DFT results

PET-OMAD-S (machine-learned potential) run on RuIr4 (R-3m) finished: bulk modulus B_0 = 374 GPa
DFT (LDA) run on Li4BaSrO4 (C2/m) finished: bulk modulus B_0 = 74 GPa
DFT-r2SCAN run on RbCdInI5Br (P1) finished: bulk modulus B_0 = 12 GPa
DFT-PBEsol run on NbRh5In4 (P4/mmm) finished: bulk modulus B_0 = 184 GPa
DFT-r2SCAN run on Sc2MnRh3 (P-3m1) finished: bulk modulus B_0 = 157 GPa
SevenNet-l3i5+D3(BJ) (machine-learned potential) run on Cs2MoOF5 (I4mm) finished: bulk modulus B_0 = 14 GPa
MACE-MPA-0 (machine-learned potential) run on Ni5Sn (Cmmm) finished: bulk modulus B_0 = 172 GPa
PET-OMAD-S (machine-learned potential) run on Rh2Ag2Cu10TaAl (Fmm2) finished: bulk modulus B_0 = 162 GPa
PET-OMat-S (machine-learned potential) run on Zr4N (Cmce) finished: bulk modulus B_0 = 113 GPa
PET-OMAD-S+D3(BJ) (machine-learned potential) run on Ga3SeS2 (Cm) finished: bulk modulus B_0 = 41 GPa
DFT-r2SCAN run on KNaPH (P3m1) finished: bulk modulus B_0 = 19 GPa
DFT-r2SCAN run on Mo2RhCo (Pmmm) finished: bulk modulus B_0 = 282 GPa
rVV10 run on HfSbSe4 (C2/m) finished: bulk modulus B_0 = 35 GPa
PET-OMat-S (machine-learned potential) run on SrLa3LiMg (I4/mmm) finished: bulk modulus B_0 = 23 GPa
vdW-DF2 run on tetragonal H4NI finished: bulk modulus B_0 = 11 GPa [experiment: H4NI (8-coordinate, Pm-3m): bulk modulus 18.8 GPa (8-coordinate polymorph)]
PET-MAD-S 1.6 (machine-learned potential) run on TaNb3W3 (Cmcm) finished: bulk modulus B_0 = 158 GPa
rVV10 run on SnPtS3Se (Cm) finished: bulk modulus B_0 = 41 GPa
PET-MAD-S 1.6 (machine-learned potential) run on V4TiNbGa4 (P4/m) finished: bulk modulus B_0 = 151 GPa
DFT-PBEsol run on TaRhCuNi3 (R3m) finished: bulk modulus B_0 = 251 GPa
PET-OMat-S (machine-learned potential) run on Ca2Ag4Sn3Ge (Amm2) finished: bulk modulus B_0 = 52 GPa
DFT-r2SCAN run on Hf3Ta4TiSi4 (Amm2) finished: bulk modulus B_0 = 183 GPa
DFT-HSE06 run on A15 V3Pd finished: bulk modulus B_0 = 224 GPa
DFT-r2SCAN run on La4Pd3Rh (Cm) finished: bulk modulus B_0 = 73 GPa
DFT-PBEsol run on CoCu2 (I4/mmm) finished: bulk modulus B_0 = 185 GPa